DFT results

diamond-cubic Ge (Fd-3m), Hg on Ge's site, at the measured lattice, charge -1, spin 1/2, about Cs symmetry, nucleus: Ge with 3 Ge at 2.42 to 2.45 Å and 1 Hg at 2.51 Å, 4.1 Å from the atom with the most spin, mean of 2 alike | HSE06 (remark: probably depends on the cell's size; sensitive to the k-mesh; the isotropic part lacks core polarization) | isotropic hyperfine coupling A_iso of the ⁷³Ge nucleus: -5.40 MHz | ⁷³Ge axial hyperfine parameter b (defined by A∥ = a + 2b): -2.45 MHz